First-principles data

| Compound | Symmetry | Case | Theory | Remark | Result | observed |
|---|---|---|---|---|---|---|
| Ca$_{2}$CdO$_{3}$ | C2/c | - | r²SCAN | - | formation energy -2.60 eV/atom | - |
| BaPd$_{2}$P$_{2}$ | C2/m | external pressure of 3 GPa | HSE | - | theoretical band gap 0.00 eV | - |
| CrAu$_{3}$ | P6$_{3}$/mmc | ↑↓↑↓ spin order | WC | - | average DOS within approximately ±0.4 eV of the Fermi level 0.570 states/eV per atom; maximum site-projected spin moment 3.656 μB; ΔE relative to the FM-initialised state -5.144 meV per Cr atom | - |
| CSe2 | Pbcn | - | LDA | - | average volume per atom 25.4 Å3/atom | - |
| Pt$_{4}$Cu$_{3}$AgPb$_{8}$ | P$\bar{3}$m1 | - | GGA-PBEsol | - | average volume per atom 21.7 Å3/atom | - |
| BAl2P2As | P3m1 | - | r²SCAN | - | formation energy -0.39 eV/atom | - |
| Ca$_{2}$YFe$_{3}$O$_{8}$ | P4/mmm | - | PET-OMat-S (machine-learned potential) | - | lowest optical phonon frequency at Γ (imaginary shown as negative) 21.47 cm⁻¹ | - |
| zircon-type LuVO4 | I41/amd | -0.5% uniaxial strain along [110] | r²SCAN | - | theoretical band gap 3.29 eV | unstrained LuVO4 (I41/amd): band gap 3.8 eV (single crystal) |
| NdAlSi$_{2}$ | P$\bar{3}$m1 | - | r²SCAN | - | formation energy -0.54 eV/atom | - |
| RuIr3 | Pm-3m | - | MS-B86bl | doubtful | average Fermi velocity 6.873 10⁵ m/s | - |
| Sr2AsI | R-3m | - | PET-OMat-S (machine-learned potential) | - | average volume per atom 36.8 Å3/atom | - |
| WTiSSe$_{2}$Te | P3m1 | - | SevenNet-l3i5 (machine-learned potential) | doubtful: it includes the strain energy of another functional's geometry | formation energy -0.70 eV/atom | - |